1. TiPdSi in P63mc: DFT (r2SCAN) S-wave velocity of the polycrystalline material 3.236 km/s, elastic Debye temperature θ_D 434.9 K
2. monoclinic Ca2AgBiSe4 in P2/m: DFT (PBEsol) S-wave velocity of the polycrystalline material 2.084 km/s, elastic Debye temperature θ_D 237.4 K
3. tetragonal Au5NiSb in P4/mmm, fixed Au5NiAs cell: hybrid DFT (HSE06) (remark: doubtful) S-wave velocity of the polycrystalline material 1.226 km/s, elastic Debye temperature θ_D 158.9 K
4. trigonal Pt2PdMn3 in P3m1: DFT (PBEsol) (remark: not the ground state) S-wave velocity of the polycrystalline material 2.392 km/s, elastic Debye temperature θ_D 331.3 K
5. Ti4Ta4TeSe3 in I4mm: rVV10 S-wave velocity of the polycrystalline material 2.072 km/s, elastic Debye temperature θ_D 252.5 K
6. Au3NbS2Se2 in Cmm2: DFT (PBEsol) S-wave velocity of the polycrystalline material 1.676 km/s, elastic Debye temperature θ_D 188.2 K
7. Fe6AlGaSi4 in P6/mmm: DFT (PBEsol) S-wave velocity of the polycrystalline material 4.276 km/s, elastic Debye temperature θ_D 601.0 K
8. tetragonal FePt3Cd2 in P4/mmm: hybrid DFT (HSE06) S-wave velocity of the polycrystalline material 1.943 km/s, elastic Debye temperature θ_D 257.2 K
9. orthorhombic CaYSe2 in Imma: PET-OMat-S (machine-learned potential) S-wave velocity of the polycrystalline material 2.740 km/s, elastic Debye temperature θ_D 310.0 K
10. orthorhombic Ti2RhNiAg2Al2 in F222: PET-OMat-S (machine-learned potential) S-wave velocity of the polycrystalline material 1.805 km/s, elastic Debye temperature θ_D 244.3 K
11. tetragonal ZrTiCoSi2 in I-4m2: DFT (PBEsol) S-wave velocity of the polycrystalline material 3.020 km/s, elastic Debye temperature θ_D 410.4 K
12. monoclinic SnPb2STe2 in C2/m, C2/m atomic arrangement: PET-OMat-S (machine-learned potential) S-wave velocity of the polycrystalline material 1.685 km/s, elastic Debye temperature θ_D 176.7 K
13. IrCoPbO6 in P-31c: MACE-MPA-0 (machine-learned potential) S-wave velocity of the polycrystalline material 2.174 km/s, elastic Debye temperature θ_D 308.6 K
14. RuB in Immm: DFT (r2SCAN) S-wave velocity of the polycrystalline material 4.174 km/s, elastic Debye temperature θ_D 637.3 K
15. tetragonal EuRuAs in P4/nmm: HSE06+D3(BJ) S-wave velocity of the polycrystalline material 2.332 km/s, elastic Debye temperature θ_D 284.6 K
16. triclinic MgGaAlSe3Te in P1: DFT (PBEsol) S-wave velocity of the polycrystalline material 2.012 km/s, elastic Debye temperature θ_D 223.2 K
17. Co3CuAl4 in P3m1: r2SCAN+rVV10 S-wave velocity of the polycrystalline material 3.079 km/s, elastic Debye temperature θ_D 437.6 K
18. tetragonal VPd6In in P4/mmm: DFT (PBEsol) S-wave velocity of the polycrystalline material 2.686 km/s, elastic Debye temperature θ_D 364.4 K
19. monoclinic Li3Y3Pd2PtSi3 in Cc: PET-OMAD-S (machine-learned potential) S-wave velocity of the polycrystalline material 2.084 km/s, elastic Debye temperature θ_D 275.5 K
20. hexagonal Eu (europium) in P6_3/mmc: hybrid DFT (HSE06) S-wave velocity of the polycrystalline material 1.073 km/s, elastic Debye temperature θ_D 95.98 K; vs expt.: Eu (Im-3m): transverse speed of sound 1.237 km/s (293 K), Debye temperature 107 K (determined at low temperature)
21. orthorhombic Pb4SSe2Te in Imma, ordered, space group Imma, 62% unlike pairs: GFN1-xTB (tight binding) S-wave velocity of the polycrystalline material 2.326 km/s, elastic Debye temperature θ_D 259.1 K
22. orthorhombic Ga3AlP3As in Pmm2: DFT (r2SCAN) S-wave velocity of the polycrystalline material 3.675 km/s, elastic Debye temperature θ_D 440.4 K
23. monoclinic BaSrCuAsO in Cm: DFT (PBEsol) S-wave velocity of the polycrystalline material 2.386 km/s, elastic Debye temperature θ_D 281.0 K
24. CrPt in Pmma: DFT (r2SCAN) (remark: not the ground state; doubtful) S-wave velocity of the polycrystalline material 3.013 km/s, elastic Debye temperature θ_D 423.0 K